Calculated properties

In2Ir [Fddd], +1.6% equibiaxial strain in (010), other strain components zero by DFT (PBE) -> average nearest-neighbor distance ⟨dNN⟩ 2.796 angstrom, minimum first-shell coordination distance d_min of Ir 2.757 angstrom, longest Ir bond length in the first coordination shell 2.904 angstrom
Sc2B3N5 [Fmm2] by rev-vdW-DF2 -> D_calc 3.073 g/cc, average nearest-neighbor distance ⟨dNN⟩ 1.557 angstrom, lattice parameter a 5.792 angstrom, lattice parameter b 14.06 angstrom, c 5.107 angstrom, Sc-site bond length averaged over the 3 nearest neighbours 2.050 angstrom
NiRuGeSi [Pm] by DFT-LDA -> theoretical band-gap energy 0.00 eV
PtCu2Al [C2/m], +2% uniaxial strain along [100], other dimensions held by DFT (PBE) -> average nearest-neighbor distance ⟨dNN⟩ 2.600 angstrom, minimum first-shell coordination distance d_min of Al 2.602 angstrom, longest Al bond length in the first coordination shell 2.887 angstrom
GeIn2Te4 [R-3m] by DFT (PBEsol) -> formation energy per atom -0.07 eV per atom
Ga3AlAs4 [Amm2], at 1.5 GPa by DFT (PBEsol) -> mean atomic volume 22.3 Å³/atom
AlMg10As [Amm2], uniaxial [010] strain of -1.2% by MACE-MPA-0 (machine-learned potential) -> mean atomic volume 21.6 Å³/atom
Sn3S5Se [Cm], sheared by +2.25% between the [100] and [010] axes by HSE06@PBE (remark: doubtful: the k-points may have missed a band edge, or a crossing of bands) -> theoretical band-gap energy 1.72 eV
Sn3Se4S2, nanosheet by DFT (PBE) (remark: doubtful) -> conduction-band effective mass 0.35 m0
Sn2Al2Ni7 [P-6m2] by r2SCAN meta-GGA -> average DOS within approximately ±0.4 eV of the Fermi level 0.525 states/eV per atom
TaMoSe2Te2 [P3m1] by LDA (VWN) -> average DOS within approximately ±0.2 eV of the Fermi level 0.533 states/eV per atom
MnP-type tungsten phosphide [Pnma], +1% axial strain along [100] at fixed cross-section by DFT (PBE) -> average DOS within approximately ±0.2 eV of the Fermi level 0.433 states/eV per atom, ΔE vs. the undeformed cell 1.500 meV per atom, uniaxial stress (tension positive) 3.170 GPa